Calculated properties

r2SCAN with semicore states run on a-In-Zn-O (cation ratio In:Zn = 1:5), Zn atom (bonded to 4 O at 1.92 to 2.17 Å), defect-free, quenched sample 4 (remark: such values missed their lab check; a learned potential made the glass) finished: ⁶⁷Zn NQCC (C_Q) = 33.4 MHz
LAK on r2SCAN geometries run on a-Ga-Zn-O (cation ratio Ga:Zn = 1:2), Zn atom (bonded to 4 O; 3.96 Å from the defect) at an O vacancy (charge 0; the missing O was bonded to 1 Ga and 3 Zn; nearest metals Zn at 1.4 Å, Ga at 1.7 Å, Zn at 2.5 Å, Zn at 2.7 Å and Zn at 2.8 Å) (remark: such values missed their lab check; a learned potential made the glass) finished: ⁶⁷Zn NQCC (C_Q) = 21.9 MHz
HSE06 on r2SCAN geometries run on a-In-Zn-O (cation ratio In:Zn = 1:3), Zn atom (bonded to 4 O; 3.63 Å from the defect) at interstitial H (charge +1; as a hydroxyl; nearest metals Zn at 2.4 Å, Zn at 2.5 Å, In at 2.6 Å, In at 2.9 Å and Zn at 2.9 Å) (remark: such values missed their lab check; a learned potential made the glass; includes a lasting rearrangement of the glass) finished: ⁶⁷Zn NQCC (C_Q) = 17.6 MHz
LAK on r2SCAN geometries run on amorphous In-Ga-Zn oxide (In:Ga:Zn = 2:1:3), Zn atom (with a share of the trapped electrons; neighbours O at 2.01, 2.05 and 2.09 Å; nearest metal In at 2.77 Å; 3.52 Å from the defect) at interstitial H (charge -1; as a hydroxyl; nearest metals Zn at 2.5 Å, In at 2.5 Å, Zn at 2.5 Å, Zn at 2.6 Å and In at 2.7 Å) (remark: such values missed their lab check; a learned potential made the glass; it may ionize in a larger cell; metals trap two of the electrons, and in HSE06 such forms are almost never as stable as charge +1) finished: ⁶⁷Zn NQCC (C_Q) = 9.1 MHz, asymmetry parameter of the nuclear quadrupole interaction = 0.61
LAK on r2SCAN geometries run on amorphous In-Zn oxide (In:Zn = 1:2), Zn atom (bonded to 4 O at 1.99 to 2.04 Å), defect-free, quenched sample 3 (remark: such values missed their lab check; a learned potential made the glass) finished: ⁶⁷Zn NQCC (C_Q) = -18.9 MHz
r²SCAN run on a-Ga-Zn-O (cation ratio Ga:Zn = 1:5), Zn atom (neighbours O at 1.86, 1.93, 1.97 and 2.11 Å; nearest metal Zn at 2.58 Å; 2.84 Å from the defect) at interstitial H (charge +1; as a hydroxyl; nearest metals Zn at 2.4 Å, Ga at 2.5 Å, Zn at 2.6 Å, Zn at 2.6 Å and Zn at 2.8 Å) (remark: such values missed their lab check; a learned potential made the glass; includes a lasting rearrangement of the glass; the sign means little, as η is near 1) finished: ⁶⁷Zn NQCC (C_Q) = 23.0 MHz, asymmetry parameter of the nuclear quadrupole interaction = 0.89
LAK on r2SCAN geometries run on a-Ga-Zn-O (cation ratio Ga:Zn = 1:1), Zn atom (bonded to 5 O at 1.91 to 2.28 Å), defect-free, quenched sample 6 (remark: such values missed their lab check; a learned potential made the glass; the sign means little, as η is near 1) finished: ⁶⁷Zn NQCC (C_Q) = 13.6 MHz
r²SCAN run on amorphous In-Ga-Zn oxide (In:Ga:Zn = 1:1:2), Zn atom (bonded to 4 O; 3.70 Å from the defect) at an O vacancy (charge +2; the missing O was bonded to 1 In and 2 Ga; nearest metals Ga at 1.8 Å, In at 2.4 Å, Ga at 2.7 Å, Ga at 3.2 Å and In at 3.6 Å) (remark: such values missed their lab check; a learned potential made the glass) finished: ⁶⁷Zn NQCC (C_Q) = -10.8 MHz, asymmetry parameter of the nuclear quadrupole interaction = 0.66
r²SCAN run on a-Ga-Zn-O (cation ratio Ga:Zn = 2:1), Zn atom (bonded to 4 O; 3.57 Å from the defect) at interstitial H (charge +1; as a hydroxyl; nearest metals Ga at 2.4 Å, Zn at 2.4 Å, Ga at 2.6 Å, Ga at 3.1 Å and Ga at 3.3 Å) (remark: such values missed their lab check; a learned potential made the glass) finished: ⁶⁷Zn NQCC (C_Q) = -28.1 MHz, asymmetry parameter of the nuclear quadrupole interaction = 0.26
LAK on r2SCAN geometries run on amorphous In-Ga-Zn-O (In:Ga:Zn = 1:3:6), Zn atom (bonded to 4 O; 2.62 Å from the defect) at an O vacancy holding one H (charge -1; as H on metal; the missing O was bonded to 1 Ga and 3 Zn; nearest metals Zn at 1.5 Å, Ga at 1.7 Å, Zn at 2.0 Å, Zn at 2.3 Å and Ga at 3.5 Å) (remark: such values missed their lab check; a learned potential made the glass; metals trap two of the electrons, and in HSE06 such forms are almost never as stable as charge +1) finished: ⁶⁷Zn NQCC (C_Q) = 22.2 MHz